Computed values

With HSE06, we obtain for a defect pair of O replacing C and Ti replacing Si in 4H-SiC (#186) (in its lowest form at each charge) (remark: not checked against measurements) a transition level above the valence band top at a hydrostatic volume change of -1.5% (+2/+1) of 1.592 eV, a transition level above the valence band top at a hydrostatic volume change of +1.5% (+2/+1) of 1.535 eV, a transition level above the valence band top at -2% biaxial strain in the (001) plane (+2/+1) of 1.595 eV, a transition level above the valence band top at +2% biaxial strain in the (001) plane (+2/+1) of 1.373 eV, a transition level above the valence band top at -1% strain under uniaxial stress along [100] in the most favourable orientation (+2/+1) of 1.535 eV and a transition level above the valence band top at +1% strain under uniaxial stress along [100] in the most favourable orientation (+2/+1) of 1.514 eV. With HSE06, we obtain for a defect pair of substitutional Pt and substitutional S in diamond cubic Si (#227) (in its lowest form at each charge) (remark: the spin is unsure) a transition level above the valence band top at a hydrostatic volume change of -1.5% (+1/0) of 0.696 eV, a transition level above the valence band top at a hydrostatic volume change of +1.5% (+1/0) of 0.706 eV, a transition level above the valence band top at -2% biaxial strain in the (001) plane in the most favourable orientation (+1/0) of 0.694 eV, a transition level above the valence band top at +2% biaxial strain in the (001) plane in the most favourable orientation (+1/0) of 0.643 eV, a transition level above the valence band top at -1% strain under uniaxial stress along [110] in the most favourable orientation (+1/0) of 0.691 eV and a transition level above the valence band top at +1% strain under uniaxial stress along [110] in the most favourable orientation (+1/0) of 0.681 eV. Calculations on a defect pair of Na replacing Zn and an interstitial H atom in sphalerite (ZnS) (in its lowest form at each charge) with HSE06 (remark: the pair may not be bound; not checked against measurements) yield a transition level above the valence band top at a hydrostatic volume change of -1.5% (0/-2) of 2.835 eV, a transition level above the valence band top at a hydrostatic volume change of +1.5% (0/-2) of 2.834 eV, a transition level above the valence band top at -2% biaxial strain in the (001) plane in the most favourable orientation (0/-2) of 2.782 eV, a transition level above the valence band top at +2% biaxial strain in the (001) plane in the most favourable orientation (0/-2) of 2.744 eV, a transition level above the valence band top at -1% strain under uniaxial stress along [110] in the most favourable orientation (0/-2) of 2.799 eV and a transition level above the valence band top at +1% strain under uniaxial stress along [110] in the most favourable orientation (0/-2) of 2.814 eV. Calculations on a defect pair of F replacing O and N replacing O in C-type Sc₂O₃ (in its lowest form at each charge) with HSE06 (remark: the supercell may bias an open shell's anisotropy; its two charges lie on unlike sites or axes; not checked against measurements) yield a transition level above the valence band top at a hydrostatic volume change of -1.5% (+1/0) of 1.956 eV, a transition level above the valence band top at a hydrostatic volume change of +1.5% (+1/0) of 1.961 eV, a transition level above the valence band top at -2% biaxial strain in the (001) plane in the most favourable orientation (+1/0) of 1.949 eV, a transition level above the valence band top at +2% biaxial strain in the (001) plane in the most favourable orientation (+1/0) of 1.909 eV, a transition level above the valence band top at -1% strain under uniaxial stress along [110] in the most favourable orientation (+1/0) of 1.948 eV and a transition level above the valence band top at +1% strain under uniaxial stress along [110] in the most favourable orientation (+1/0) of 1.947 eV. Calculations on Cl on O's site next to Zn on Ga's site in beta-Ga2O3 (C2/m) (in its lowest form at each charge) with HSE06 (remark: the supercell may bias an open shell's anisotropy; not checked against measurements) yield a transition level above the valence band top at a hydrostatic volume change of -1.5% (+1/0) of 0.504 eV, a transition level above the valence band top at a hydrostatic volume change of +1.5% (+1/0) of 0.578 eV, a transition level above the valence band top at +2% biaxial strain in the (001) plane (+1/0) of 0.617 eV, a transition level above the valence band top at -1% strain under uniaxial stress along [100] (+1/0) of 0.496 eV and a transition level above the valence band top at +1% strain under uniaxial stress along [100] (+1/0) of 0.587 eV. Calculations on vanadium replacing Zr in monoclinic ZrO₂ (in its lowest form at each charge) with HSE06 (remark: the supercell may bias an open shell's anisotropy; not checked against measurements) yield a transition level above the valence band top at a hydrostatic volume change of -1.5% (+1/0) of 1.750 eV, a transition level above the valence band top at a hydrostatic volume change of +1.5% (+1/0) of 1.825 eV, a transition level above the valence band top at -2% biaxial strain in the (001) plane (+1/0) of 1.990 eV, a transition level above the valence band top at +2% biaxial strain in the (001) plane (+1/0) of 1.716 eV, a transition level above the valence band top at -1% strain under uniaxial stress along [100] (+1/0) of 1.825 eV and a transition level above the valence band top at +1% strain under uniaxial stress along [100] (+1/0) of 1.751 eV. With HSE06, we obtain for a defect pair of Ge replacing Al and Hf replacing Al in α-Al₂O₃ (#167) (in its lowest form at each charge) (remark: the supercell may bias an open shell's anisotropy; not checked against measurements) a transition level above the valence band top at a hydrostatic volume change of -1.5% (0/-1) of 6.882 eV, a transition level above the valence band top at a hydrostatic volume change of +1.5% (0/-1) of 6.707 eV, a transition level above the valence band top at +2% biaxial strain in the (001) plane (0/-1) of 6.174 eV, a transition level above the valence band top at -1% strain under uniaxial stress along [100] (0/-1) of 6.862 eV and a transition level above the valence band top at +1% strain under uniaxial stress along [100] (0/-1) of 6.680 eV. Calculations on a defect pair of P replacing Si and an interstitial H atom in zircon (ZrSiO₄) (in its lowest form at each charge) with HSE06 (remark: the pair may not be bound; not checked against measurements) yield a transition level above the valence band top at a hydrostatic volume change of -1.5% (+2/0) of 4.282 eV, a transition level above the valence band top at a hydrostatic volume change of +1.5% (+2/0) of 4.308 eV, a transition level above the valence band top at -2% biaxial strain in the (001) plane (+2/0) of 4.224 eV, a transition level above the valence band top at +2% biaxial strain in the (001) plane (+2/0) of 4.349 eV, a transition level above the valence band top at -1% strain under uniaxial stress along [100] in the most favourable orientation (+2/0) of 4.290 eV and a transition level above the valence band top at +1% strain under uniaxial stress along [100] in the most favourable orientation (+2/0) of 4.323 eV.